Relaxed structures from a DFT study of the etch step (*Ge)(*GeH)2Ge(NH2) + HCl(g) → (*Ge)(*GeH)GeCl(NH2) + *GeH2 (HCl breaking the Ge-Ge chain bond) on Ge(110), with one H on each top Ge atom

They can include metastable forms, forms that only their symmetry keeps from distorting, and reference structures, such as a clean host or a free molecule. Many lattices were held, and may come from another functional. Learned potentials proposed many of the starting structures, and made any amorphous part.

A slab (60 Ge, 25 H and 1 N atoms), relaxed in r2SCAN+rVV10 with the first 24 atoms held:
86
Lattice="11.9997 0 0 0 11.3135 0 0 0 27.5" pbc="T T F"
H 2 0.518 6
H 6 0.518 6
H 10 0.518 6
H 0 3.724 6
H 4 3.724 6
H 8 3.724 6
H 2 6.175 6
H 6 6.175 6
H 10 6.175 6
H 0 9.381 6
H 4 9.381 6
H 8 9.381 6
Ge 2 1.414 7.253
Ge 6 1.414 7.253
Ge 10 1.414 7.253
Ge 0 2.828 7.253
Ge 4 2.828 7.253
Ge 8 2.828 7.253
Ge 2 7.071 7.253
Ge 6 7.071 7.253
Ge 10 7.071 7.253
Ge 0 8.485 7.253
Ge 4 8.485 7.253
Ge 8 8.485 7.253
Ge 10 0 9.237
Ge 3.998 4.245 9.235
Ge 7.998 4.244 9.237
Ge 11.998 4.246 9.236
Ge 1.999 5.659 9.239
Ge 5.999 5.657 9.238
Ge 9.998 5.658 9.239
Ge 0 9.901 9.235
Ge 4.001 9.9 9.236
Ge 8.001 9.9 9.237
Ge 2.001 11.312 9.237
Ge 6.001 11.312 9.235
Ge 2 1.409 11.234
Ge 5.999 1.406 11.232
Ge 9.999 1.408 11.236
Ge -0.001 2.826 11.229
Ge 4 2.826 11.227
Ge 7.997 2.824 11.229
Ge 2 7.072 11.235
Ge 6 7.069 11.235
Ge 10 7.069 11.236
Ge 4.001 8.489 11.236
Ge 8 8.488 11.237
Ge 11.998 8.488 11.232
Ge 2.001 0 13.235
Ge 6.002 0.015 13.249
Ge 3.998 4.238 13.225
Ge 7.998 4.234 13.228
Ge 11.998 4.232 13.231
Ge 9.999 5.649 13.229
Ge 1.996 5.651 13.228
Ge 5.998 5.652 13.23
Ge 0 9.895 13.235
Ge 4.006 9.902 13.238
Ge 7.995 9.898 13.24
Ge 9.998 11.31 13.237
Ge 2.002 1.431 15.212
Ge 6 1.448 15.244
Ge 9.996 1.427 15.216
Ge 3.996 2.826 15.213
Ge 8.003 2.825 15.219
Ge 11.998 2.812 15.216
Ge 1.991 7.07 15.211
Ge 5.997 7.071 15.216
Ge 10.001 7.068 15.211
Ge 3.993 8.454 15.204
Ge 8 8.453 15.211
Ge 11.996 8.463 15.211
H 2.006 0.524 16.469
H 9.996 0.519 16.473
H -0.001 3.721 16.471
H 3.977 3.733 16.459
H 8.019 3.737 16.462
H 1.994 6.166 16.468
H 5.994 6.164 16.472
H 10.004 6.163 16.468
H 3.978 9.345 16.477
H 8.015 9.348 16.48
H 11.996 9.363 16.472
N 5.975 0.506 16.849
H 5.229 11.128 16.875
H 6.846 0.012 17.014

A slab (1 Cl, 60 Ge, 26 H and 1 N atoms), relaxed in r2SCAN+rVV10 with the first 24 atoms held:
88
Lattice="11.9997 0 0 0 11.3135 0 0 0 27.5" pbc="T T F"
H 2 0.518 6
H 6 0.518 6
H 10 0.518 6
H 0 3.724 6
H 4 3.724 6
H 8 3.724 6
H 2 6.175 6
H 6 6.175 6
H 10 6.175 6
H 0 9.381 6
H 4 9.381 6
H 8 9.381 6
Ge 2 1.414 7.253
Ge 6 1.414 7.253
Ge 10 1.414 7.253
Ge 0 2.828 7.253
Ge 4 2.828 7.253
Ge 8 2.828 7.253
Ge 2 7.071 7.253
Ge 6 7.071 7.253
Ge 10 7.071 7.253
Ge 0 8.485 7.253
Ge 4 8.485 7.253
Ge 8 8.485 7.253
Ge 2 -0.001 9.239
Ge 3.998 4.245 9.232
Ge 7.998 4.245 9.237
Ge 11.998 4.245 9.237
Ge 1.999 5.659 9.239
Ge 5.998 5.659 9.239
Ge 9.999 5.659 9.239
Ge 0.002 9.9 9.237
Ge 3.999 9.899 9.237
Ge 8.003 9.898 9.238
Ge 6.002 11.307 9.231
Ge 10.002 11.312 9.237
Ge 2.001 1.407 11.238
Ge 5.999 1.411 11.219
Ge 10.001 1.407 11.235
Ge 0.001 2.826 11.232
Ge 3.998 2.827 11.22
Ge 8.001 2.826 11.231
Ge 2.001 7.068 11.239
Ge 6.001 7.065 11.241
Ge 10.006 7.069 11.239
Ge 0.004 8.491 11.239
Ge 4.002 8.486 11.237
Ge 8.002 8.485 11.237
Ge 10.005 0 13.239
Ge 0.004 4.229 13.237
Ge 3.995 4.205 13.23
Ge 8 4.239 13.228
Ge 2.007 5.643 13.229
Ge 5.987 5.64 13.232
Ge 10.006 5.647 13.23
Ge 0.007 9.896 13.246
Ge 3.992 9.897 13.241
Ge 8.005 9.895 13.242
Ge 5.998 11.309 13.218
Ge 2.001 0.016 13.254
Ge 5.997 1.512 15.138
Ge 2.006 1.43 15.25
Ge 10.009 1.425 15.22
Ge 0.007 2.817 15.231
Ge 8.031 2.841 15.231
Ge 1.992 7.058 15.219
Ge 5.997 7.056 15.221
Ge 10.011 7.062 15.215
Ge 3.994 8.441 15.206
Ge 8.004 8.436 15.205
Ge 0.003 8.46 15.221
Ge 3.971 2.86 15.279
H 3.963 3.855 16.436
H 1.995 0.51 16.493
H 9.991 0.513 16.474
H 7.999 3.733 16.482
H 11.988 3.731 16.48
H 2.002 6.159 16.477
H 5.995 6.157 16.48
H 10.003 6.157 16.471
H 3.98 9.344 16.475
H 8.023 9.328 16.479
H 0.003 9.357 16.482
H 5.378 10.857 16.634
N 6.04 0.316 16.703
H 6.964 11.237 16.877
H 5.731 1.015 17.539
Cl 5.18 2.386 18.455

A slab (60 Ge, 25 H and 1 N atoms), relaxed in r2SCAN+rVV10 with the first 24 atoms held:
86
Lattice="11.9997 0 0 0 11.3135 0 0 0 27.5" pbc="T T F"
H 2 0.518 6
H 6 0.518 6
H 10 0.518 6
H 0 3.724 6
H 4 3.724 6
H 8 3.724 6
H 2 6.175 6
H 6 6.175 6
H 10 6.175 6
H 0 9.381 6
H 4 9.381 6
H 8 9.381 6
Ge 2 1.414 7.253
Ge 6 1.414 7.253
Ge 10 1.414 7.253
Ge 0 2.828 7.253
Ge 4 2.828 7.253
Ge 8 2.828 7.253
Ge 2 7.071 7.253
Ge 6 7.071 7.253
Ge 10 7.071 7.253
Ge 0 8.485 7.253
Ge 4 8.485 7.253
Ge 8 8.485 7.253
Ge 1.999 -0.001 9.237
Ge 3.998 4.244 9.236
Ge 7.997 4.243 9.238
Ge 11.997 4.245 9.236
Ge 1.999 5.658 9.238
Ge 5.998 5.656 9.238
Ge 9.997 5.657 9.237
Ge 3.999 9.9 9.236
Ge 7.999 9.899 9.238
Ge 11.998 9.9 9.236
Ge 5.999 11.311 9.234
Ge 9.998 11.312 9.237
Ge 2.001 1.409 11.234
Ge 5.999 1.405 11.23
Ge 10 1.408 11.235
Ge 0 2.826 11.229
Ge 4.002 2.826 11.229
Ge 7.998 2.824 11.23
Ge 2.001 7.068 11.236
Ge 5.999 7.067 11.235
Ge 9.999 7.068 11.233
Ge 0 8.485 11.232
Ge 4 8.488 11.235
Ge 7.999 8.486 11.236
Ge 1.999 -0.001 13.234
Ge 6.002 0.016 13.246
Ge 0.001 4.232 13.231
Ge 4.002 4.23 13.233
Ge 7.999 4.235 13.229
Ge 2.001 5.648 13.23
Ge 10.002 5.649 13.227
Ge 5.998 5.65 13.231
Ge 0.001 9.893 13.234
Ge 4.006 9.905 13.233
Ge 7.994 9.9 13.237
Ge 9.999 11.31 13.234
Ge 2.002 1.425 15.214
Ge 6.006 1.443 15.244
Ge 10 1.427 15.213
Ge 0.002 2.811 15.215
Ge 3.997 2.815 15.221
Ge 8.009 2.825 15.217
Ge 1.998 7.071 15.211
Ge 6 7.078 15.213
Ge 10.005 7.068 15.208
Ge 0.001 8.46 15.21
Ge 3.996 8.461 15.202
Ge 8.007 8.456 15.206
H 1.999 0.515 16.468
H 9.995 0.518 16.47
H 0.001 3.718 16.47
H 3.978 3.723 16.467
H 8.025 3.732 16.464
H 2.005 6.17 16.47
H 5.997 6.176 16.472
H 10.004 6.164 16.466
H 8.022 9.347 16.477
H 0.002 9.361 16.471
H 3.98 9.356 16.473
N 6.013 0.485 16.84
H 5.328 11.047 16.841
H 6.919 0.061 17.02
